Computed values

Calculations on BaAg2HfSe4 (I222) with GGA-PBEsol yield a compression modulus of 36 GPa.

With r²SCAN, we obtain for the (010) surface of Pd3Au4Cu (C2/m) (10.0 Å film) (remark: doubtful) a N(E) within ~0.2 eV of EF of 0.377 states/eV per atom.

Calculations on the neutral sodium vacancy (V_Na) in Na2Pd3O4 (Immm) (36-atom cell) with DFT-LDA yield a calculated energy of the lowest unoccupied state relative to the highest occupied state of 0.000 eV.

With BEEF-vdW, we obtain for Mo2WMn6Si3 (C2/m) a V/N of 12.2 Å^3/atom.

With TM, we obtain for a (101)-cut slab of Mg3AuAg2 (about 9 Å thick ({310} on the underlying cubic axes)) an E_vac − EF of 3.71 eV.

Calculations on a nitrogen dopant on an oxygen site (N_O) (1-fold site) in a sheet of copper(II) sulfate (1 in 16) with r²SCAN+D3(BJ)-ATM (remark: not the ground state; doubtful) yield an IP of 7.84 eV.

With r²SCAN+rVV10+SOC, we obtain for MgZn2WN4 (I-42m) a me* of 0.65 m_0.

With PET-MAD-S 1.6 (machine-learned potential), we obtain for GeCSi6 (Cmm2) (remark: doubtful: the cell and its end members may not have kept one structure) an energy relative to the composition-weighted average of GeSi3 and CSi3 in their Cmme forms of -82.64 meV/atom.

Calculations on FeGaAl(110) surface (I4mm) (10.7 Å film) with r²SCAN yield a largest single-site spin moment (m_max) of 2.416 μB.

Calculations on Au3Ag(100) surface (I4/mmm) (4.1 Å film) with r²SCAN yield a surface energy σ of 1.09 J m-2.

Calculations on MoCo2Cu (I4/mmm) with SevenNet-l3i5 (machine-learned potential) yield an arithmetic mean of the Voigt and Reuss shear moduli of 80.57 GPa, a VRH Young's modulus of 218.2 GPa, an elastic stiffness constant C11 of 313.6 GPa, an elastic stiffness constant C12 of 233.7 GPa, an elastic stiffness constant C13 of 211.6 GPa and an elastic stiffness constant C33 of 310.6 GPa.

With MS1, we obtain for Cu2AlBS4(100) surface (I-4) (5.1 Å film) (remark: doubtful: it includes the strain energy of another functional's geometry) a surface energy σ of 0.77 J m-2.